At the SevenNet-l3i5 (machine-learned potential) level, InAl4PSb4 in I-4 shows a bulk modulus B of 49 GPa. At the DFT-LDA level, CoNiCu in I4mm, No. 107 (remark: doubtful: it includes the strain energy of another functional's geometry) shows a heat of formation of 0.1 eV/atom. According to DFT (PBEsol), Co$_4$PtPd$_2$Ni$_3$ in P4mm, No. 99 (at 5 GPa) has an electronic DOS in a window of about ±0.2 eV centered on the Fermi energy of 1.288 states/eV per atom, a near-E$_F$ spin polarization of -69.73 % and a maximum local spin moment of 1.844 μB. At the DFT (PBEsol) level, rock-salt MgSe in Fm-3m shows a D$_{calc}$ of 4.242 g/cm³, a ⟨d$_{NN}$⟩ of 2.724 Å, a cell length a of 5.448 Å and an average distance from the Mg site to its 6 nearest neighbors of 2.724 Å. In experiments on it, the density is 4.2 g/cm³ (rock salt) and a = 5.45 Å (rock-salt, 298 K).